* monoclinic gallia, pair made of the gallium self-interstitial and carbon on the oxygen site: r2SCAN (remark: C_O–Ga_i(+6) may not be converged) metastable ε(5+/6+) − Ev 0.65 eV
* Ca2Hf3O8 (C2/m), (31-1)-oriented surface, O-terminated, with O and HfO beneath, from the bulk band edges: r2SCAN ionization potential (IP) 6.85 eV
* BCsNa2O3 (Pmmn), (110)-oriented surface, terminated by a half layer of Cs, with Na beneath, from the bulk band edges: HSE06 CBM depth below vacuum -1.55 eV
* Mo5Ta3 (Immm), (013)-oriented surface, terminated by a half layer of Ta, with Ta and Mo beneath: r2SCAN E_surf 3.53 J/m^2
* L10 IrTi, (100)-oriented surface, terminated by a half layer of Ir, with Ti beneath: r2SCAN change in distance of the outermost Ir atoms from the slab midplane on relaxation -0.29 Å
* Al8CoSc2 (P4/mmm), (001)-oriented surface, terminated by 2 Al, with Co beneath and, on the other side, ScAl-terminated, with 2 Al and ScAl beneath: r2SCAN averaged surface energy E_surf 1.53 J/m^2, mean tensile surface stress τ (in-plane average) 2.0 N/m
* normal spinel dimagnesium titanate, aluminum on the magnesium site: r2SCAN with HSE06 band edges (remark: further charges may be stable) ε(0/+) − Ev 5.33 eV, Ec − ε(0/+) 0.97 eV
* Ba3BiO (Pm-3m), (100)-oriented surface, terminated by a half layer of Ba2O, with BaBi beneath: r2SCAN+rVV10 change in distance of the outermost O atoms from the slab midplane on relaxation -0.22 Å
* ilmenite-type O3SnTi, antimony on the tin site: HSE06 (remark: further charges may be stable) ε(0/+) − Ev 1.36 eV, Ec − ε(0/+) 0.53 eV
* GeSU (P4/nmm), (100)-oriented surface, GeSU-terminated, with GeSU beneath: r2SCAN change in distance of the outermost U atoms from the slab midplane on relaxation -0.20 Å, change in distance of the outermost Ge atoms from the slab midplane on relaxation -0.17 Å, change in distance of the outermost S atoms from the slab midplane on relaxation 0.07 Å
* CuHg2InS4 (Pmn21), (110) surface, ending in CuS over HgS: r2SCAN isotropic part of the surface stress tensor (positive for tension) 0.0 N/m
* V7Al45 (C2/m), neutral Al vacancy, site 8j at 0.07 0.32 0.99, Al-rich: r2SCAN unrelaxed defect formation energy 1.33 eV, change in total magnetic moment 0.0 μ_B
* beta-Si3N4 (P63/m), P on Si's site next to Ti on Si's site: r2SCAN (remark: some electrons of P_Si–Ti_Si(-3) may be the host's own; some electrons of P_Si–Ti_Si(-4) may be the host's own; P_Si–Ti_Si(-4) may not be converged) ε(4−/3−) − Ev 5.04 eV
* beta-Mo2NdO8Rb, hydrogen at an interstitial site: r2SCAN with HSE06 band edges number of unpaired electrons (q = +1) 0.00, number of unpaired electrons (q = 0) 1, number of unpaired electrons (q = -1) 0.00
* Ti4Cr3Mn5 (Amm2), (001) surface, ending in Cr over 2 Ti: r2SCAN work function 4.01 eV
* carborundum (SiC), tantalum diffusing interstitially, 3C, net charge +4, unpaired electrons: 1: RPA+ on r2SCAN's orbitals (remark: this method missed its lab check) 3D migration barrier 2.33 eV